[rev-vdW-DF2] Sb 4-atom cluster on α-cristobalite SiO2(101) with 4.9 F per square nanometre, without surface reaction (remark: the same calculation in r2SCAN+rVV10 missed its lab check; the flat form isn't level): energy of the heaped or upright form less the flat-lying form = -1.75 eV
[ωB97X-D3(BJ)] insertion reaction MoO2Br2 + SiF2 → MoO2(SiBrF2)Br in the gas phase (remark: a species has a lower, rearranged form): Mo–Br distance in the product (broken bond) = 3.79 Å, BO_Mayer(Mo–Br) of the broken bond in the product = 0.07, interatomic distance R(Mo-Si) of the newly created bond in the product = 2.54 Å, Mayer bond order of the new Mo-Si bond in the product = 0.90, interatomic distance R(Si-Br) of the newly created bond in the product = 2.19 Å, Mayer bond order of the new Si-Br bond in the product = 1.21
[ωB97X-D3(BJ)] the product complex of the gas-phase protolysis Al(N(CH3)2)3 + HI → Al(N(CH3)2)2I + HN(CH3)2, singlet: Al–N distance (bond broken in the reaction) = 2.03 Å, Al–N Mayer BO (bond cleaved in the reaction) = 0.58, H–I distance (bond broken in the reaction) = 3.30 Å, H–I Mayer BO (bond cleaved in the reaction) = 0.00, Al-I bond distance (bond that forms during the reaction) = 2.53 Å, Mayer bond order (MBO) of the Al–I bond created during the reaction = 1.02
[optB88-vdW on rev-vdW-DF2 geometries] bare Cu(111) surface, ordered monolayer of the thiol C11H24OS (R-SH → RS* + ½ H2, R = 11-hydroxyundecyl) (remark: not checked against measurements; without the metal adatoms that real thiolates bind; a small difference, which magnifies errors): energy change per molecule added on taking the packing density from 3.64 to 4.55 per nm² (negative if energy is released) = -2.4 eV, energy change per molecule added on taking the packing density from 4.55 to 5.21 per nm² (negative if energy is released) = -2.7 eV